Compound; Space group; System; Method; Remark; Mean atomic volume [Å3/atom]
RuNi3Si4; Pm; -0.5% biaxial strain in the (001) plane; GFN1-xTB (tight binding); doubtful: it relaxed to a cell whose proportions differ from the given one's by over 8%; 14.1
HfMoN2; P-6m2; at 10 GPa; PET-OMAD-S (machine-learned potential); -; 10.3
Ta4VCN4; Cm; -; DFT (PBE); -; 10.6
Hf2TiMoN4; P4mm; under 6 GPa; DFT (PBE); -; 10.7